Simulation summary

harmonic transition-state theory on optB88-vdW//rev-vdW-DF2 gives *CH2C(C)C(CH)CH2 → *CH2C(C)C(C)CH2 + *H over Ru(10-15) (remark: the same calculation in rev-vdW-DF2 missed its lab check on barriers) a log10 of the forward rate constant in s⁻¹ (200 °C) of 9.8, a log10 of the forward rate constant in s⁻¹ (300 °C) of 10.4, a log10 of the forward rate constant in s⁻¹ (400 °C) of 10.8 and a log10 of the backward rate constant in s⁻¹ (300 °C, per site at unit coverages) of 6.0.